Relaxed structures from a DFT study of these cases:
- an O vacancy with added N near the interface of amorphous ZrO2 on amorphous SiO2
- an O vacancy near the interface of amorphous ZrO2 on amorphous SiO2

They can include metastable forms and reference structures, such as a clean host or a free molecule. Learned potentials proposed many of the starting structures, and made any amorphous part.

A periodic cell (NO149Si35Zr40, charge +4, net moment 1 μB), relaxed in r2SCAN:
225
Lattice="11 0 0 0 11 0 0 0 24.5741" pbc="T T T"
Zr 8.029 7.337 0.004
Zr 3.225 10.755 0.139
Si 8.028 2.306 0.176
O 7.03 3.617 0.236
O 0.645 8.625 0.357
O 1.213 3.256 0.506
Zr 4.346 7.588 0.762
O 7.078 1.164 0.926
O 9.37 2.736 1.015
Zr 10.671 4.671 1.049
O 8.792 5.753 1.247
O 6.258 8.033 1.234
Zr 10.775 10.267 1.176
O 1.578 0.243 1.282
O 9.012 8.637 1.383
Zr 7.268 9.999 1.472
O 3.954 0.829 1.814
O 3.286 9.146 1.924
O 9.116 0.094 2.037
Zr 2.273 2.146 1.999
O 0.645 5.968 2.285
O 4.245 3.302 2.381
O 3.512 6.62 2.422
Zr 5.731 1.895 2.513
O 7.463 2.934 2.935
Zr 7.886 4.926 2.873
O 0.275 9.085 2.907
O 5.799 10.696 2.889
O 0.338 1.656 3.002
Zr 9.338 1.885 3.083
Zr 1.77 7.66 3.136
O 9.848 4.16 3.159
O 1.797 3.651 3.383
Zr 9.416 8.302 3.433
O 7.615 9.184 3.363
O 5.972 5.392 3.486
Zr 3.749 10.426 3.468
Zr 3.944 4.96 3.576
O 2.799 1.132 4.05
O 8.315 6.59 4.068
Zr 0.376 5.071 4.31
O 8.302 0.599 4.427
O 5.673 1.591 4.518
O 10.981 7.165 4.515
O 2.855 8.743 4.53
O 2.249 5.993 4.622
Zr 6.723 10.205 4.849
Zr 1.186 2.075 4.933
O 10.031 2.381 5.233
O 3.894 3.702 5.324
O 4.668 10.344 5.349
O 7.532 4.373 5.445
Zr 6.652 6.236 5.413
O 6.148 8.243 5.41
O 9.294 9.047 5.425
O 0.36 0.163 5.491
O 4.569 6.209 5.556
O 1.261 3.888 5.88
Zr 4.484 1.882 6.023
O 10.156 5.307 5.992
Zr 9.335 0.387 6.13
Zr 4.196 8.298 6.106
Zr 9.967 7.364 6.347
Zr 8.993 3.686 6.509
Zr 2.84 5.131 6.551
O 2.359 1.446 6.685
O 7.421 10.609 6.759
O 8.078 6.685 7.025
Zr 1.256 10.493 7.127
O 0.476 8.406 7.215
O 8.506 1.843 7.286
O 5.998 2.702 7.319
O 2.872 9.368 7.408
O 3.408 6.867 7.663
O 4.702 0.694 7.844
O 10.447 10.884 7.943
O 3.536 3.767 7.955
O 1.232 5.708 7.979
O 5.203 8.76 7.964
Zr 6.878 0.862 8.306
O 5.839 5.669 8.268
O 9.137 4.252 8.54
Zr 2.344 2.219 8.665
O 0.597 2.987 8.694
Zr 1.68 7.624 8.706
O 2.112 0.233 9.01
Zr 5.424 3.679 8.951
Zr 7.889 6.015 8.983
Zr 4.025 10.225 9.047
Zr 5 7.331 9.247
O 9.868 6.667 9.283
Zr 0.092 4.773 9.43
O 8.603 0.945 9.708
O 6.112 10.41 9.694
O 6.984 7.608 9.807
O 3.245 8.344 9.784
O 6.41 2.173 9.866
O 0.471 9.042 9.897
Zr 10.316 10.824 9.962
O 3.852 2.462 10.145
O 7.062 4.518 10.145
O 4.139 5.23 10.447
Zr 8.306 2.879 10.471
O 1.107 6.505 10.529
O 9.12 9.362 10.871
Zr 10.359 7.688 10.984
O 0.149 1.192 11.081
O 9.995 3.949 11.068
O 1.536 4.109 11.12
Zr 7.071 9.348 11.116
N 3.612 4.818 11.408
O 5.088 8.348 11.361
O 3.852 10.651 11.36
Zr 4.094 1.6 11.89
O 8.782 6.711 11.889
Zr 0.255 2.776 12.23
Si 4.118 9.284 12.273
O 7.206 10.902 12.3
O 8.263 2.319 12.373
Zr 1.739 5.744 12.473
O 2.384 2.144 12.775
O 5.689 1.952 12.917
O 0.328 7.177 12.861
O 2.744 8.754 12.97
Si 7.199 1.312 13.092
O 7.064 8.162 13.099
Si 8.202 6.997 13.353
O 5.043 9.736 13.555
O 0.731 4.458 13.692
O 3.188 6.196 13.721
O 0.216 1.835 14.009
O 2.14 10.957 14.07
Si 1.766 1.498 14.201
O 7.607 5.748 14.172
O 9.289 7.784 14.286
Si 6.093 8.751 14.327
Si 10.863 7.547 14.419
Si 2.177 9.396 14.395
O 7.543 1.08 14.645
O 0.692 8.872 14.741
O 5.328 7.427 14.827
O 4.882 4.734 15.036
Si 4.229 6.22 14.968
O 9.505 4.229 15.052
Si 0.048 4.687 15.201
O 2.601 2.211 15.339
O 7.104 9.552 15.281
O 0.222 6.303 15.367
Si 8.12 4.945 15.507
O 3.102 9.14 15.668
Si 7.754 10.977 15.803
O 7.046 3.877 16.058
Si 5.448 3.902 16.333
O 9.306 10.969 16.282
O 3.497 6.442 16.392
O 4.878 2.393 16.488
O 0.7 3.967 16.456
Si 3.361 1.906 16.746
O 8.46 6.019 16.668
O 3.165 0.36 17.094
O 0.355 1.395 17.142
Si 3.468 9.787 17.116
O 6.968 0.334 17.161
O 5.042 9.657 17.307
Si 9.993 0.623 17.614
Si 0.938 2.852 17.626
O 4.933 4.663 17.677
O 2.538 2.758 17.846
Si 4.263 6.137 17.799
O 5.517 7.13 17.966
Si 6.251 10.288 18.146
Si 8.843 5.842 18.236
O 2.718 9.018 18.298
O 9.11 1.75 18.394
O 8.83 4.282 18.59
O 10.239 6.581 18.559
O 7.165 9.018 18.594
O 10.236 10.467 18.721
O 0.196 3.253 18.998
O 3.224 6.461 18.988
Si 6.592 7.578 19.074
Si 9.602 3.043 19.245
O 7.76 6.512 19.195
O 5.831 0.082 19.485
Si 2.646 7.913 19.476
O 1.124 7.787 19.87
Si 10.628 7.256 19.979
Si 9.732 10.152 20.235
O 9.732 8.545 20.402
O 5.944 7.596 20.546
O 8.257 10.725 20.569
Si 6.783 0.344 20.765
O 9.313 2.889 20.829
O 3.492 8.401 20.788
O 6.88 1.928 21.043
O 10.488 6.118 21.145
O 10.745 10.897 21.274
Si 4.672 7.558 21.517
Si 8.036 2.76 21.802
O 4.075 6.097 21.861
O 6.051 10.65 22.034
O 7.5 4.216 22.259
O 1.027 7.482 22.648
Si 0.3 0.33 22.711
O 0.881 1.859 22.722
Si 10.681 6.523 22.7
O 2.475 4.076 22.867
O 5.279 8.253 22.892
O 1.597 10.281 23.046
Si 3.763 5.065 23.08
O 8.379 1.979 23.206
O 5.026 4.055 23.199
O 9.388 7.338 23.204
Si 6.049 9.651 23.266
Si 6.53 4.519 23.522
Si 1.888 2.768 23.613
Si 1.51 8.671 23.591
O 10.86 5.319 23.785
O 7.497 9.367 23.945
O 10.33 0.049 23.955
O 6.617 6.053 23.959
O 3.073 8.682 24.027
O 3.024 1.763 24.221
O 3.663 5.96 24.42
O 5.226 10.253 24.55

A periodic cell (NO149Si35Zr40, charge +2, net moment 1 μB), relaxed in r2SCAN:
225
Lattice="11 0 0 0 11 0 0 0 24.5741" pbc="T T T"
Zr 8.026 7.369 0.036
Si 7.975 2.331 0.197
O 7.008 3.66 0.161
Zr 3.223 10.737 0.247
O 1.169 3.262 0.547
O 0.662 8.637 0.451
Zr 4.309 7.57 0.876
O 7.023 1.208 0.963
O 9.298 2.765 1.066
Zr 10.614 4.661 1.115
O 1.532 0.244 1.326
O 8.723 5.772 1.294
O 6.224 8.011 1.254
Zr 10.734 10.274 1.264
O 8.983 8.662 1.44
Zr 7.234 10.037 1.529
O 3.937 0.824 1.892
O 3.304 9.198 1.978
O 9.045 0.111 2.072
Zr 2.225 2.13 2.066
O 0.556 5.975 2.335
O 4.174 3.297 2.446
O 3.417 6.651 2.476
Zr 5.663 1.903 2.678
Zr 7.808 4.96 2.925
O 0.234 1.67 3.023
O 7.378 2.963 2.995
O 0.2 9.102 2.993
O 5.806 10.754 2.989
Zr 9.259 1.905 3.144
O 9.765 4.17 3.201
Zr 1.694 7.679 3.254
O 1.724 3.658 3.395
O 7.542 9.148 3.397
O 5.885 5.402 3.542
Zr 9.348 8.284 3.517
Zr 3.853 4.962 3.621
Zr 3.713 10.44 3.568
O 2.617 1.072 4.018
O 8.24 6.567 4.134
Zr 0.298 5.072 4.359
O 8.223 0.597 4.478
O 2.17 6.016 4.646
O 10.91 7.168 4.593
O 2.777 8.752 4.601
O 5.43 1.654 4.677
Zr 1.104 2.077 4.985
Zr 6.713 10.134 4.956
O 9.943 2.398 5.275
O 3.818 3.815 5.354
O 4.683 10.199 5.351
O 0.273 0.195 5.54
O 7.43 4.334 5.516
Zr 6.576 6.196 5.523
O 9.183 9.015 5.488
O 4.49 6.268 5.629
O 6.183 8.198 5.561
O 1.197 3.911 5.86
O 10.058 5.302 6.024
Zr 9.256 0.426 6.201
Zr 4.2 8.312 6.223
Zr 4.419 2.117 6.309
Zr 9.91 7.342 6.462
Zr 8.915 3.705 6.594
Zr 2.745 5.181 6.615
O 2.311 1.506 6.725
O 7.38 10.641 6.857
O 8.016 6.662 7.093
O 0.408 8.485 7.225
Zr 1.219 10.529 7.16
O 8.395 1.877 7.325
O 2.811 9.37 7.449
O 5.871 2.817 7.62
O 4.743 0.582 7.759
O 1.071 5.818 7.813
O 3.363 6.842 7.789
O 3.366 3.744 7.964
O 10.37 10.892 7.972
O 5.12 8.748 8.088
O 0.3 3.056 8.346
Zr 6.771 0.955 8.38
O 5.772 5.704 8.371
O 8.938 4.268 8.608
Zr 1.643 7.672 8.674
Zr 2.06 2.308 8.81
O 2.03 0.275 8.978
Zr 7.79 6.048 9.087
Zr 3.982 10.295 9.123
O 9.834 6.701 9.212
Zr 5.197 3.825 9.313
Zr 10.979 4.761 9.309
Zr 4.883 7.321 9.422
O 6.096 10.483 9.708
O 8.518 1.003 9.763
O 3.766 2.217 9.925
O 6.901 7.649 9.873
O 3.162 8.437 9.85
O 0.445 9.04 9.912
Zr 10.222 10.804 9.963
O 6.241 2.215 10.142
O 6.96 4.582 10.302
O 1.131 6.407 10.359
Zr 8.19 2.935 10.554
O 3.94 5.332 10.579
O 1.464 3.842 10.68
O 0.181 1.207 10.913
O 9.116 9.293 10.873
O 9.928 3.979 11.025
Zr 10.424 7.624 10.975
Zr 7.073 9.409 11.093
O 5.089 8.501 11.376
O 3.98 10.864 11.433
N 4.09 4.332 11.518
O 8.78 6.608 11.738
Zr 4.26 1.93 11.826
Zr 2.147 5.508 12.035
Zr 0.218 2.787 12.088
Si 4.201 9.491 12.315
O 7.34 10.904 12.331
O 8.339 2.326 12.445
O 2.412 2.049 12.643
O 0.588 7.015 12.667
O 7.172 8.167 13.045
O 2.841 8.915 12.963
O 5.78 1.895 13.058
Si 7.292 1.286 13.16
Si 8.291 6.968 13.22
O 0.961 4.396 13.43
O 3.301 6.237 13.482
O 5.184 9.796 13.597
O 0.234 1.932 13.918
O 9.509 7.703 14.011
Si 1.776 1.519 14.081
O 7.684 5.784 14.119
Si 0.081 7.369 14.189
O 1.916 10.95 14.18
Si 6.199 8.729 14.285
Si 2.213 9.41 14.39
O 7.682 1.004 14.7
O 9.602 4.181 14.724
O 5.405 7.406 14.728
O 0.826 8.678 14.701
Si 4.287 6.209 14.762
Si 0.18 4.554 14.915
O 4.95 4.721 14.861
O 2.684 2.217 15.19
O 0.338 6.145 15.185
Si 8.272 4.886 15.35
O 7.205 9.454 15.315
O 3.205 9.214 15.631
Si 7.835 10.886 15.844
O 7.139 3.871 15.905
Si 5.532 3.918 16.163
O 3.535 6.422 16.189
O 0.68 3.832 16.251
O 4.95 2.417 16.366
O 9.374 10.862 16.362
Si 3.423 1.949 16.608
O 8.722 5.851 16.57
O 3.224 0.426 17.049
O 0.428 1.33 17.135
Si 3.471 9.844 17.096
O 7.014 0.264 17.178
O 5.013 9.679 17.44
Si 0.979 2.833 17.498
O 5.01 4.7 17.497
Si 4.291 6.156 17.605
Si 10.084 0.562 17.65
O 2.586 2.822 17.69
O 5.531 7.159 17.833
Si 8.938 5.76 18.173
O 2.61 9.057 18.201
Si 6.271 10.284 18.208
O 9.203 1.7 18.423
O 8.851 4.23 18.641
O 10.305 6.501 18.602
O 7.142 8.995 18.675
O 3.23 6.479 18.781
O 10.352 10.441 18.786
O 0.262 3.279 18.878
O 7.784 6.482 18.991
Si 6.583 7.508 18.999
Si 9.696 3.014 19.243
Si 2.665 7.91 19.346
O 5.911 0.124 19.535
O 1.195 7.707 19.892
Si 10.687 7.203 20.01
Si 9.811 10.117 20.283
O 9.8 8.506 20.414
O 5.941 7.334 20.469
O 3.596 8.422 20.588
O 8.332 10.692 20.596
Si 6.886 0.382 20.794
O 9.479 2.861 20.848
O 7.038 1.97 20.998
O 10.52 6.106 21.208
O 10.806 10.851 21.344
Si 4.678 7.559 21.437
Si 8.177 2.774 21.81
O 3.937 6.199 21.904
O 6.152 10.782 22.104
O 7.639 4.242 22.218
O 1.03 7.491 22.721
O 5.296 8.362 22.73
Si 0.336 0.31 22.786
O 0.914 1.843 22.777
Si 10.678 6.539 22.763
O 2.513 4.072 22.945
O 5.102 4.134 23.006
Si 3.794 5.089 23.089
O 1.633 10.267 23.13
O 8.417 1.995 23.237
O 9.405 7.394 23.242
Si 6.053 9.7 23.265
Si 6.597 4.566 23.422
Si 1.896 2.771 23.69
Si 1.522 8.66 23.683
O 10.822 5.335 23.849
O 6.689 6.105 23.831
O 10.342 0.028 24.007
O 7.474 9.379 23.99
O 3.092 8.633 24.094
O 3.018 1.77 24.322
O 3.794 5.902 24.486
O 5.213 10.265 24.554

A periodic cell (NO149Si35Zr40, charge +3), relaxed in r2SCAN:
225
Lattice="11 0 0 0 11 0 0 0 24.5741" pbc="T T T"
Zr 8.023 7.327 0.034
Zr 3.229 10.759 0.148
Si 8.006 2.309 0.172
O 7.009 3.612 0.19
O 0.64 8.646 0.384
O 1.191 3.254 0.51
Zr 4.331 7.596 0.777
O 7.059 1.173 0.929
O 9.342 2.737 1.02
Zr 10.639 4.655 1.076
O 6.246 8.02 1.229
Zr 10.766 10.288 1.212
O 1.574 0.246 1.264
O 8.754 5.762 1.316
O 9.007 8.642 1.397
Zr 7.258 10.008 1.482
O 3.96 0.831 1.812
O 3.295 9.17 1.924
O 9.077 0.089 2.042
Zr 2.257 2.131 2.006
O 0.627 5.95 2.288
O 4.222 3.316 2.382
O 3.488 6.643 2.421
Zr 5.709 1.903 2.539
O 7.429 2.954 2.943
O 0.257 9.094 2.927
O 5.811 10.715 2.906
O 0.283 1.615 2.977
Zr 7.877 4.946 2.977
Zr 9.303 1.885 3.094
O 9.835 4.143 3.178
Zr 1.748 7.664 3.166
O 1.734 3.613 3.376
Zr 9.397 8.292 3.446
O 7.584 9.149 3.363
O 5.958 5.425 3.537
Zr 3.75 10.425 3.484
Zr 3.952 4.981 3.571
O 2.714 1.087 3.982
O 8.322 6.601 4.165
Zr 0.374 5.05 4.315
O 8.271 0.595 4.434
O 5.576 1.609 4.539
O 10.977 7.156 4.511
O 2.836 8.732 4.542
O 2.24 5.983 4.611
Zr 1.158 2.047 4.924
Zr 6.725 10.165 4.87
O 10.017 2.367 5.234
O 3.884 3.75 5.274
O 4.688 10.265 5.327
O 7.555 4.367 5.425
O 9.281 9.053 5.425
O 0.344 0.145 5.494
Zr 6.63 6.217 5.535
O 6.185 8.211 5.482
O 4.544 6.233 5.589
O 1.26 3.865 5.868
O 10.162 5.293 6.001
Zr 9.326 0.374 6.136
Zr 4.496 2.004 6.11
Zr 4.206 8.301 6.145
Zr 9.955 7.348 6.344
Zr 8.997 3.678 6.535
O 2.367 1.431 6.649
Zr 2.818 5.14 6.554
O 7.419 10.601 6.774
O 8.098 6.683 7.066
Zr 1.252 10.469 7.128
O 0.47 8.389 7.206
O 8.504 1.834 7.284
O 6.01 2.73 7.35
O 2.873 9.36 7.415
O 3.397 6.841 7.705
O 4.719 0.657 7.814
O 3.551 3.7 7.844
O 10.435 10.864 7.94
O 1.215 5.686 7.955
O 5.179 8.726 8.023
O 5.872 5.678 8.222
Zr 6.86 0.88 8.301
Zr 2.296 2.217 8.623
O 0.534 2.972 8.624
O 9.092 4.237 8.554
Zr 1.671 7.603 8.709
O 2.094 0.235 8.986
Zr 5.394 3.723 9.021
Zr 7.884 6.022 9.036
Zr 4.039 10.228 9.075
O 9.878 6.648 9.291
Zr 4.942 7.283 9.319
Zr 0.089 4.745 9.438
O 8.585 0.941 9.707
O 6.132 10.432 9.671
O 3.214 8.363 9.8
O 6.381 2.186 9.89
O 6.931 7.582 9.863
O 0.47 9.03 9.893
O 3.835 2.424 10.01
Zr 10.3 10.81 9.961
O 7.041 4.531 10.179
O 4.175 5.197 10.368
Zr 8.284 2.875 10.472
O 1.128 6.468 10.49
O 9.127 9.335 10.867
Zr 10.392 7.666 10.995
O 0.107 1.181 11.086
O 1.469 4.019 11.056
O 9.941 3.961 11.065
Zr 7.073 9.372 11.093
N 3.65 4.73 11.4
O 5.071 8.491 11.353
O 3.895 10.818 11.412
Zr 4.083 1.832 11.864
O 8.787 6.682 11.855
Zr 0.189 2.778 12.23
Si 4.143 9.436 12.303
O 7.228 10.901 12.303
O 8.282 2.311 12.383
Zr 1.858 5.66 12.38
O 2.333 2.127 12.773
O 0.406 7.146 12.812
O 5.704 1.957 12.923
O 2.772 8.863 12.963
Si 7.204 1.308 13.095
O 7.078 8.161 13.079
Si 8.22 6.994 13.319
O 5.084 9.782 13.602
O 0.79 4.431 13.66
O 3.204 6.237 13.707
O 0.178 1.868 14.036
Si 1.728 1.523 14.211
O 7.623 5.763 14.166
O 9.341 7.768 14.215
O 2.058 10.977 14.169
Si 6.124 8.755 14.32
Si 10.917 7.502 14.355
Si 2.178 9.413 14.404
O 7.55 1.068 14.65
O 0.719 8.825 14.737
O 5.357 7.436 14.827
Si 4.246 6.24 14.943
O 9.525 4.22 14.99
O 4.899 4.749 15.014
Si 0.078 4.661 15.149
O 2.603 2.247 15.322
O 0.236 6.272 15.334
O 7.149 9.526 15.289
Si 8.155 4.943 15.479
O 3.122 9.147 15.665
Si 7.77 10.964 15.803
O 7.068 3.89 16.04
Si 5.467 3.916 16.305
O 9.321 10.965 16.29
O 0.685 3.952 16.439
O 3.518 6.453 16.374
O 4.894 2.408 16.458
Si 3.375 1.925 16.716
O 8.523 5.995 16.655
O 3.194 0.38 17.075
O 0.378 1.384 17.146
Si 3.47 9.8 17.108
O 6.975 0.317 17.16
O 5.037 9.646 17.337
Si 10.014 0.617 17.616
Si 0.953 2.851 17.61
O 4.948 4.667 17.655
O 2.554 2.77 17.828
Si 4.282 6.145 17.775
O 5.547 7.123 17.949
Si 8.881 5.832 18.228
Si 6.257 10.281 18.153
O 2.688 9.043 18.282
O 9.13 1.746 18.392
O 8.849 4.277 18.606
O 10.276 6.565 18.575
O 7.17 9.015 18.613
O 10.257 10.467 18.73
O 0.219 3.249 18.991
O 3.244 6.482 18.961
Si 6.609 7.564 19.07
Si 9.627 3.036 19.247
O 7.793 6.515 19.172
O 5.844 0.084 19.49
Si 2.658 7.929 19.455
O 1.151 7.77 19.897
Si 10.651 7.247 19.995
Si 9.748 10.148 20.241
O 9.755 8.541 20.403
O 5.954 7.54 20.54
O 8.27 10.713 20.569
O 3.529 8.432 20.745
Si 6.8 0.342 20.766
O 9.346 2.869 20.831
O 6.906 1.927 21.03
O 10.489 6.121 21.168
O 10.748 10.897 21.288
Si 4.673 7.565 21.503
Si 8.062 2.752 21.798
O 4.022 6.13 21.86
O 6.071 10.661 22.043
O 7.525 4.213 22.228
Si 0.299 0.33 22.73
O 0.879 1.86 22.729
Si 10.663 6.529 22.728
O 1.015 7.48 22.683
O 2.468 4.085 22.881
O 5.278 8.267 22.87
O 5.034 4.078 23.127
Si 3.759 5.077 23.073
O 1.594 10.28 23.053
O 8.385 1.972 23.205
O 9.377 7.358 23.22
Si 6.055 9.651 23.268
Si 6.539 4.524 23.479
Si 1.88 2.774 23.626
Si 1.499 8.677 23.615
O 10.817 5.32 23.81
O 6.642 6.057 23.909
O 10.33 0.05 23.973
O 3.068 8.679 24.033
O 7.495 9.361 23.956
O 3.022 1.772 24.225
O 3.693 5.949 24.429
O 5.228 10.25 24.549

A periodic cell (NO149Si35Zr40, charge +4, net moment 1 μB), relaxed in r2SCAN:
225
Lattice="11 0 0 0 11 0 0 0 24.5741" pbc="T T T"
Si 7.954 2.298 0.233
Zr 3.254 10.725 0.204
O 7.043 3.695 0.312
O 0.636 8.609 0.37
O 1.197 3.23 0.51
Zr 4.319 7.527 0.85
O 7.008 1.195 1.015
Zr 10.687 4.656 1.039
O 9.293 2.732 1.066
O 8.836 5.759 1.101
O 6.225 8.019 1.232
Zr 10.751 10.231 1.221
O 1.561 0.184 1.288
O 8.98 8.612 1.393
Zr 7.22 9.986 1.509
O 3.977 0.755 1.871
Zr 2.253 2.068 2.021
O 3.289 9.098 2.004
O 9.05 0.047 2.059
O 0.567 5.948 2.33
O 4.171 3.215 2.469
O 3.437 6.557 2.474
Zr 7.785 4.858 2.578
Zr 5.658 1.839 2.746
O 0.199 9.009 2.946
O 0.233 1.637 2.974
O 5.817 10.697 3.025
Zr 9.261 1.846 3.098
O 7.385 2.914 3.071
O 9.729 4.156 3.105
Zr 1.731 7.63 3.24
O 1.748 3.613 3.388
Zr 9.359 8.174 3.447
O 7.545 9.044 3.361
O 5.892 5.253 3.451
Zr 3.809 4.889 3.623
Zr 3.706 10.36 3.561
O 2.572 0.982 3.901
O 8.196 6.399 3.899
Zr 0.225 5.016 4.311
O 8.199 0.508 4.474
O 10.891 7.105 4.602
O 2.772 8.67 4.627
O 2.126 5.939 4.655
O 5.37 1.612 4.756
Zr 1.113 2.024 4.917
Zr 6.727 9.996 4.92
O 9.911 2.335 5.2
Zr 6.569 6.117 5.276
O 4.705 10.085 5.334
O 3.767 3.762 5.444
O 9.178 8.938 5.429
O 0.271 0.142 5.54
O 4.478 6.201 5.538
O 6.189 8.098 5.577
O 1.109 3.858 5.85
O 7.163 4.301 5.923
O 9.92 5.237 5.94
Zr 9.288 0.318 6.119
Zr 4.221 8.223 6.239
Zr 4.362 2.052 6.382
O 2.387 1.356 6.513
Zr 8.848 3.621 6.525
Zr 9.959 7.314 6.464
Zr 2.637 5.111 6.57
O 7.438 10.468 6.875
O 8.011 6.714 7.036
O 8.352 1.775 7.226
Zr 1.303 10.674 7.192
O 0.321 8.608 7.274
O 2.767 9.356 7.466
O 4.803 0.444 7.72
O 0.876 5.936 7.673
O 3.257 6.798 7.726
O 5.8 2.674 7.92
O 10.438 0.068 8.045
O 3.195 3.658 8.111
O 5.069 8.666 8.149
Zr 6.811 0.769 8.241
O 0.458 3.093 8.434
O 5.662 5.708 8.355
O 8.947 4.215 8.585
Zr 1.618 7.74 8.586
Zr 7.688 6.027 8.866
O 2.217 0.399 9.021
Zr 4.014 10.203 9.112
Zr 4.949 4.012 9.208
Zr 10.967 4.85 9.231
O 9.717 6.683 9.178
Zr 1.952 2.367 9.425
Zr 4.743 7.212 9.58
O 8.378 1.143 9.739
O 6.098 10.554 9.843
O 6.848 7.477 9.941
O 3.087 8.427 9.878
O 0.437 9.17 9.997
Zr 10.219 10.85 9.963
O 6.803 4.199 10.179
O 4.048 2.414 10.337
O 1.037 6.445 10.265
Zr 8.367 3.033 10.428
O 3.817 5.535 10.5
O 8.995 9.221 10.464
O 0.281 1.417 10.758
O 1.47 3.903 10.827
Zr 10.343 7.641 10.882
O 9.937 4.128 10.986
Zr 7.08 9.293 11.1
O 5.064 8.414 11.387
O 3.867 10.73 11.425
O 8.788 6.674 11.807
Zr 2.138 5.624 11.956
Zr 4.33 1.618 12.068
Zr 0.049 2.827 12.247
O 8.861 2.205 12.334
Si 4.174 9.387 12.32
O 7.893 10.716 12.276
O 6.28 1.768 12.458
N 4.743 4.061 12.52
O 5.734 4.618 12.522
O 0.577 7.067 12.609
O 2.456 2.102 12.675
Si 7.725 1.158 12.96
O 7.139 8.165 13.079
O 2.903 8.78 13.075
Si 8.293 7.004 13.289
O 0.902 4.397 13.429
O 3.27 6.143 13.521
O 5.255 9.884 13.476
O 0.25 1.808 13.955
Si 1.823 1.528 14.095
Si 0.085 7.44 14.148
O 9.505 7.756 14.055
O 2.156 10.974 14.07
O 7.668 5.82 14.174
Si 6.184 8.791 14.297
Si 2.234 9.426 14.429
O 7.773 1.035 14.565
O 0.785 8.792 14.628
O 9.602 4.225 14.715
O 5.29 7.523 14.714
Si 4.226 6.267 14.832
Si 0.179 4.635 14.933
O 4.961 4.815 14.989
O 0.379 6.226 15.148
O 2.697 2.249 15.215
O 7.209 9.537 15.281
Si 8.272 4.907 15.391
O 3.128 9.239 15.728
Si 7.884 10.968 15.784
O 7.136 3.901 15.96
O 0.663 3.904 16.264
Si 5.54 3.994 16.285
O 3.486 6.471 16.257
O 9.408 10.938 16.328
O 4.927 2.499 16.432
O 8.753 5.867 16.585
Si 3.398 2.02 16.671
O 7.047 0.399 17.089
O 3.19 0.497 17.1
O 0.421 1.406 17.157
Si 3.496 9.924 17.151
O 5.073 9.819 17.296
Si 0.945 2.914 17.532
O 5.028 4.793 17.603
Si 10.078 0.623 17.655
O 2.555 2.916 17.717
Si 4.271 6.239 17.673
O 5.484 7.288 17.826
Si 6.311 10.401 18.119
Si 8.916 5.805 18.198
O 2.756 9.155 18.336
O 9.184 1.756 18.424
O 10.291 6.544 18.584
O 7.173 9.099 18.573
O 8.793 4.289 18.706
O 10.323 10.48 18.769
O 0.213 3.357 18.901
O 3.231 6.542 18.865
O 7.745 6.567 18.947
Si 6.582 7.636 18.957
Si 9.651 3.063 19.275
Si 2.674 7.973 19.44
O 5.925 0.206 19.458
O 1.155 7.831 19.844
Si 10.677 7.255 19.981
Si 9.783 10.14 20.266
O 5.951 7.523 20.437
O 9.748 8.528 20.394
O 8.313 10.74 20.583
Si 6.854 0.402 20.766
O 3.533 8.399 20.757
O 9.421 2.874 20.877
O 6.973 1.985 21.039
O 10.569 6.116 21.145
O 10.794 10.847 21.327
Si 4.717 7.55 21.468
Si 8.124 2.776 21.843
O 4.103 6.107 21.872
O 6.099 10.715 22.025
O 7.624 4.242 22.318
O 0.937 1.827 22.739
Si 10.754 6.517 22.702
O 1.096 7.479 22.659
Si 0.351 0.3 22.758
O 5.334 8.3 22.798
O 2.545 4.036 22.89
O 5.111 4.058 23.149
Si 3.822 5.046 23.078
O 1.651 10.258 23.09
O 9.455 7.346 23.175
Si 6.066 9.689 23.241
O 8.332 1.974 23.267
Si 6.59 4.555 23.527
Si 1.923 2.747 23.647
Si 1.546 8.653 23.635
O 10.934 5.314 23.778
O 6.641 6.092 23.938
O 7.505 9.402 23.95
O 10.364 0.038 23.993
O 3.107 8.638 24.096
O 3.038 1.745 24.302
O 3.73 5.902 24.445
Zr 8.066 7.393 24.507
O 5.251 10.27 24.538
